DFT results

crystal; symmetry; system; experiment; theory; remark; result
PbHfS₃; R3c; -; -; r2SCAN+rVV10; -; "lowest optical vibration at Γ 45 cm⁻¹; highest vibration at Γ, with the longitudinal shift 425 cm⁻¹; mean frequency of the polar vibrations 113 cm⁻¹"
CsGeIBr2; P212121; -; -; HSE06 hybrid DFT; -; computed band gap 3.36 eV
Cs₃(NO₃)I₂; P2₁/m; -; -; r2SCAN+rVV10; -; volume 30.8 Å³/atom
BaNb₆O₁₆; Amm2; -; -; an independent-particle absorption spectrum (r2SCAN, shifted to HSE06's gap); -; "birefringence at 589 nm 0.354; refractive index at 589 nm 2.40; computed height of the onset of absorption above the band gap 0.79 eV"
PtTeI; P4₂/mmc; -; -; r2SCAN+rVV10; -; plasmonic quality −ε1/ε2 at 633 nm 0.00
Li₈Sb₃; Immm; -; -; DFT (PBEsol); -; "logarithmic mean energy of the phonons that couple 18.4 meV; product of λ and the phonons' mean square energy 262 meV²"
ReCu₃Al₄; Im3̄m; -; -; a learned potential, on a structure that the potential relaxed and DFT didn't; -; "volume by a learned potential, on a structure that it relaxed and DFT didn't 13.26 Å³ per atom; formation energy by a learned potential, on a structure that it relaxed and DFT didn't -0.200 eV per atom; energy above rivals by a learned potential, on a structure that it relaxed and DFT didn't 70 meV per atom"
HgSCN; C2/m; -; -; r2SCAN+D4; without LO-TO splitting; top optical phonon 2130 cm-1
Y₆NiCu₅Si₆; P6̄2m; -; -; DFT (PBEsol); -; energy of formation -0.75 eV/atom
Sr₂CdUO₆; P2₁/c; -; -; r2SCAN meta-GGA; -; volume 15.0 Å³/atom
BaBi4Sb3; Pm-3m; -; -; r2SCAN meta-GGA; -; "density 7.80 g/cm³; energy above competing phases 266 meV/atom; cohesive energy 2.43 eV/atom; states at Fermi level 0.75 per eV per atom"
ScZn₂Ga₃; P3̄m1; -; -; r2SCAN, from the optical spectrum; -; plasma energy of the free electrons 4.30 eV
CaPbClF₃; P4/nmm; -; -; vdW-DF3-opt2; -; volume 16.8 Å³/atom
KHg₂; P6/mmm; -; -; r2SCAN+rVV10; -; net moment 0.00 μB/atom
W₃SiP₂; P6̄m2; ISPIN = 1; -; r2SCAN meta-GGA; -; "density 12.15 g/cm³; cohesive energy 6.21 eV/atom; states at Fermi level 0.442 per eV per atom"
MoO3; Cmcm; -; MoO3 (Pnma): refractive index 2.3; r2SCAN, of the electrons alone, at long wavelengths; -; "birefringence 0.515; refractive index 2.277"
BiAuS2; Fd-3m; -; -; r2SCAN+D4; -; "density 9.05 g/cm³; energy above competing phases 216 meV/atom"
barium thorium oxide; Pnma; temperature: 300; -; Boltzmann equation in PET-MAD, on a structure that the potential relaxed and DFT didn't; -; "mean lattice thermal conductivity at 300 K by the Boltzmann equation in a learned potential 1.74 W/(m K); lattice thermal conductivity in its best direction at 300 K by the Boltzmann equation in a learned potential 1.78 W/(m K); lattice thermal conductivity in its worst direction at 300 K by the Boltzmann equation in a learned potential 1.71 W/(m K); ratio of the best direction's lattice thermal conductivity to the worst's at 300 K by the Boltzmann equation in a learned potential 1.04; mean lattice thermal conductivity with one isotope of each element at 300 K by the Boltzmann equation in a learned potential 1.74 W/(m K); mean width of the phonons, as a share of their frequency, at 300 K by the Boltzmann equation in a learned potential 5.9 %"
potassium metatitanate; Cmcm; -; -; HSE06 hybrid DFT; -; computed band gap 5.19 eV
Zr₂RhIrBi₂; I4̄2d; -; -; r2SCAN+rVV10; -; energy of formation -0.81 eV/atom
VCr₂C₂; Cmcm; -; -; r2SCAN meta-GGA; -; "reflectance at 58.4 nm by TDDFT 27.1 %; reflectance at 30.4 nm by TDDFT 0.50 %; depth of absorption at 58.4 nm by TDDFT 5.9 nm; depth of absorption at 30.4 nm by TDDFT 22.3 nm"
Lu₃Ni₄Ir₂B₃; C2; -; -; r2SCAN meta-GGA; -; "density 11.98 g/cm³; cohesive energy 6.04 eV/atom; states at Fermi level 0.26 per eV per atom"
Sr₃AsP; R3̄; -; -; optB88-vdW; -; computed band gap 0.94 eV
FeSeS; P2₁3; -; -; r2SCAN meta-GGA; -; "density 6.35 g/cm³; cohesive energy 3.75 eV/atom"